Simulation summary

When S trapped at a vacancy in Pd (Fm-3m) (S next to 8 Pd) is calculated with r²SCAN (remark: run without spin, though r2SCAN would give the crystal moments), the QTAIM atomic charge q(S) is -0.22 e and the volume of the S atom's Bader basin is 14.7 Å3.

When the gas-phase dissociative electron attachment e⁻ + Si(OH)3 → Si(OH)2 + OH⁻ is calculated with CCSD(T)//ωB97X-D3(BJ) (remark: not checked against measurements), the 0 K thermochemical limit for the reaction is 1.61 eV.

When the initial uptake of tricarbonyl(1,3-cyclohexadiene)ruthenium after the inhibitor acetylacetone (enol) (100 Pa; a layer with a one-molecule gap in each cell wherever it stays) on clean Ru(0001) vs. amorphous SiO2 with 4.1 OH/nm² (precursor pressure at the surface 10 Pa) is calculated with transition-state theory on optB88-vdW//r2SCAN+rVV10 (no better than guessing on published processes) (remark: r2SCAN+rVV10 missed its lab check on sticking probabilities; first steps on ideal surfaces, not a film's selectivity; one patch of a glass that a learned potential made; the limits are for a further step that takes 1 s or no time; the slab has a lower form; this approach missed its lab check on selectivity; uptake on Ru(0001) may be too high; uptake on SiO2 may be too low), the lower limit of the common logarithm of the Ru(0001)-to-SiO2 uptake-rate ratio at 150 °C is 1.5, the lower limit of the common logarithm of the Ru(0001)-to-SiO2 uptake-rate ratio at 250 °C is 2.3, the lower limit of the common logarithm of the Ru(0001)-to-SiO2 uptake-rate ratio at 350 °C is 2.8, the upper limit of the log10 uptake-rate ratio Ru(0001)/SiO2 at 150 °C is 10.0, the upper limit of the log10 uptake-rate ratio Ru(0001)/SiO2 at 250 °C is 10.7 and the upper limit of the log10 uptake-rate ratio Ru(0001)/SiO2 at 350 °C is 9.7.

We ran HSE06 on the V_{O}–C_{O} complex in monoclinic HfO2 (P21/c, #14) (charge +1, spin 1/2, on the O site with 4 Hf at a mean 2.20 Å and the O site with 3 Hf at a mean 2.08 Å, about C1 symmetry, nucleus: Hf with 5 O at 2.04 to 2.17 Å and 1 C at 2.16 Å, 2.16 Å from the atom with the most spin) (remark: this charge is never the stable one) and found that its net unpaired spin inside the atomic Voronoi polyhedron is 0.023 electrons, its s-projected spin magnetization within the atom's PAW sphere is 0.001 electrons, its site-projected net spin of p character (PAW sphere) is 0.002 electrons and its N_d↑ − N_d↓ in the atom's PAW sphere is 0.020 electrons.

We ran harmonic transition-state theory on RPBE//rev-vdW-DF2 on Al(CH3)3F* + RuF4* → Al(CH3)2F* + Ru(CH3)F4* on RuAl(100) (Al termination) (remark: the barrier may be too low, as DFT didn't follow the whole path; only an estimate, as no saddle converged) and found that its lg(k_f/s⁻¹) at 200 °C, site-normalised, unit coverages is 1.7, its lg(k_f/s⁻¹) at 300 °C, site-normalised, unit coverages is 3.7, its lg(k_f/s⁻¹) at 400 °C, site-normalised, unit coverages is 5.1 and its base-10 logarithm of the per-site reverse rate constant in s⁻¹ at 300 °C and unit coverages is 1.5.

When gaseous Co(SiCl3)(CO)3 (name: tricarbonyl(trichlorosilyl)cobalt) is calculated with ωB97M-V without VV10//ωB97X-D3(BJ), the μ_tot is 1.30 D.

We ran r2SCAN-D4/SMD//B3LYP-D4 on the reaction of Si(OCH3)3(CH2CH2CH3) with H2O in water to give Si(OH)(OCH3)2(CH2CH2CH3) and CH3OH (1 M undissociated species in pure water, implicit solvent only) (remark: checked against only a few measurements) and found that its ΔG of reaction (25 °C) is -9.8 kJ mol⁻¹.

We ran transition-state theory on ωB97M-V//r2SCAN+rVV10 on the reaction O-H* + AlMe2(OiPr) → O-AlMe(OiPr)* + CH4 (AlMe2(OiPr) = isopropoxodimethylaluminium) at a full inhibitor layer of acetic acid (bound by AcOH + OH* → C2H3O2* + H2O; 3.4 per nm²) on a-SiO2 with an OH site density of 4.1 sites/nm² (surface cell area 1.45 nm², p = 10 Pa) (remark: not checked against measurements; an unconfirmed saddle; one patch of a glass that a learned potential made; the slab has a lower form; with estimated vibrations) and found that its lg(k/s⁻¹) for the reaction starting from the adsorbed state, 250 °C is 1.6.

When the coincidence interface of Ru(0001) with two sheets of graphene (matched at 13:16 surface cells, rotated by 13.9°, graphene strained by -1% and -1%) is calculated with r²SCAN (remark: not checked against measurements; an idealized interface; a lower structure may exist), the work of cleaving inside the Ru, leaving its interfacial layer attached is 5.97 J m-2.

When an O atom (of a hydroxyl; neighbours In at 2.13 Å (which has 5 O), In at 2.25 Å (6 O), In at 2.53 Å (6 O); H at 0.978 Å; 0.98 Å from the defect) at interstitial H (charge +1; as a hydroxyl; nearest metals In at 2.4 Å, In at 2.6 Å, In at 2.7 Å, Zn at 2.7 Å and In at 3.1 Å) in amorphous In-Ga-Zn oxide (In:Ga:Zn = 4:1:1) is calculated with HSE06 ΔSCF on r2SCAN geometries (remark: a learned potential made the glass; without the cell's charged background, about 0.2 eV higher per unit of positive charge), the O 1s core-level shift (CLS) from the mean O binding energy in the pristine film is 1.67 eV.

We ran scalar-relativistic ωB97M-V on an isolated pair of neutral Xe and Ta atoms (lowest electronic state found, relative to the separate atoms) (remark: not checked against measurements; lacks spin-orbit coupling, which matters here) and found that its interatomic potential at 3.25 Å is 0.091 eV and its interatomic potential at 3.5 Å is 0.021 eV.

We ran B2GP-PLYP-D3(BJ)//ωB97X-D3(BJ) on the gas-phase dissociative ionization e⁻ + Si(SiMe3)F2 → Si(SiMe3)F⁺ + F + 2 e⁻ (remark: not checked against measurements) and found that its 0 K thermochemical limit for the reaction is 12.83 eV.

When the elementary step AlH3(N(CH3)3)* → AlH2(N(CH3)3)* + H* over the Al-terminated Al3Ti(110) slab is calculated with rev-vdW-DF2 (remark: this method missed its lab check), the activation energy from the adsorbed reactant is 0.06 eV and the TS energy vs. gas-phase reactant is -1.40 eV.

We ran r²SCAN on interstitial H in amorphous In-Ga-Zn oxide (In:Ga:Zn = 1:2:1) (171-atom sample no. 1) (remark: a learned potential made the glass; the activation energy is too high, to judge by measurements) and found that its percolation barrier for migration, referenced to the deepest site, charge +1 is 1.42 eV.

We ran TASK on interstitial O near the interface of amorphous Al2O3 on amorphous InGa3Zn2O8 (1.6 Å into the amorphous InGa3Zn2O8 from interface 2, bonded to 1 O at charge +2, bonded to 2 Ga + 1 Zn at charge -2) (remark: one site in one model; a metastable level in HSE06; includes a wider rearrangement of the stack; the same calculation in HSE06 missed its lab check) and found that its trap energy E_T − E_V for the 0/-1 transition, with respect to the a-InGa3Zn2O8 valence band is 1.09 eV.

When RuO4 adsorbed on a full inhibitor layer of ethanol (bound by EtOH → C2H5O* + ½ H2; 4.7 per nm²) on Cu (111), bare (1.48 nm² supercell) is calculated with transition-state theory on r2SCAN+rVV10 (remark: not checked against measurements; the inhibitors move aside, over an unknown barrier; with estimated vibrations), the activation energy for molecular desorption from the Arrhenius equation at 250 °C is 3.33 eV, the log10(A_des / s⁻¹) for molecular desorption at 250 °C is 17.0, the log10 of the molecular desorption rate constant in s⁻¹ at 150 °C is -22.7, the log10 of the molecular desorption rate constant in s⁻¹ at 250 °C is -15.1 and the log10 of the molecular desorption rate constant in s⁻¹ at 350 °C is -10.0.